Computed values

crystal, space group, system, functional, remark, result
Cs2NaLiTe2, P-4m2, -, PET-OMat-S+D3(BJ) (machine-learned potential), -, atomic volume 37 Å^3/atom
cubic RhCoZnSn, F-43m, -, AM05, -, density of states N(E) averaged over approximately EF ± 0.4 eV 0.595 states/eV per atom; spin polarization around the Fermi energy 2.46 %; maximum site-projected spin moment 0.119 Bohr magnetons
(110) tetragonal magnesium cyanamide surface, I-42d, 12.6 Å film, MS1, "doubtful: the cells may differ in a second way, such as a distortion that only some of them made, so their differences needn't come from the stated change", valence band maximum below the vacuum level 6.4 eV
tetragonal HfVGe, P4/nmm, -, r2SCAN+SOC, -, formation energy -0.7 eV per atom
orthorhombic LaSc₂Ga₄, Immm, -, PET-MAD-S 1.6 (machine-learned potential), -, lowest zone-center optical phonon frequency (negative if imaginary) 81.63 cm⁻¹
triclinic ordered ReS₀.₅Se₁.₅, P-1, "two-dimensional (2D) nanosheet, 3 layers", HSE06+D3, -, calculated E_gap 1.8 eV
monoclinic MgCd₃Zn₂O₆, Pm, "neutral missing cadmium atom (site 3 of 3), 24-atom cell", DFT (r2SCAN), -, total spin moment ms of the cell 2 Bohr magnetons; maximum site-projected spin moment 0.615 Bohr magnetons
orthorhombic KHg₂AlS₄, I222, "neutral mercury-on-aluminum antisite defect, 32-atom cell", DFT (r2SCAN), -, calculated largest energy gap near the Fermi level 1.567 eV; calculated energy gap between occupied and unoccupied states 0.000 eV
monoclinic Ca₂Y₃S₆, C2/m, "neutral missing calcium atom, 33-atom cell", DFT-PBEsol, -, density of states N(E) averaged over approximately EF ± 0.4 eV 0.154 states/eV per atom
orthorhombic Sr₂Au₄ZnSi₃, C222, "germanium replacing silicon (5-fold site), 1 in 9", hybrid DFT (HSE06), -, ΔE_sub -0.1 eV
orthorhombic ordered Mg₀.₅Zn₀.₅Se, Pmc2₁, "arsenic replacing selenium (site 2 of 2), 1 in 16", r2SCAN+D3(BJ), -, ΔE_sub 2.6 eV
TiMnCu4In2, P4/mmm, -, DFT-PBEsol, -, density of states N(E) averaged over approximately EF ± 0.4 eV 0.424 states/eV per atom; spin polarization around the Fermi energy 4.98 %; maximum site-projected spin moment 3.684 Bohr magnetons
(110) tetragonal CaBi surface, P4/mmm, 7.9 Å film, DFT (LDA), -, calculated E_gap 0.0 eV
Sb2AsS2, C2/m, "Co substituting for As, 1 in 6", r2SCAN+rVV10, -, a 10.89 angstrom; b 3.970 angstrom; lattice constant c 12.32 angstrom; mean dopant-site bond length (CN = 3) 2.355 angstrom; ΔV_atom/V_atom -2.619 %
infinite-layer CaCuO₂, -, "tin replacing copper, 12.5% Sn", r2SCAN-L, -, density of states N(E) averaged over approximately EF ± 0.4 eV 0.120 states/eV per atom
RuCo5Ni, R3m, -, DFT-PBEsol, -, density of states N(E) averaged over approximately EF ± 0.2 eV 1.225 states/eV per atom; spin polarization around the Fermi energy -49.45 %; maximum site-projected spin moment 1.706 Bohr magnetons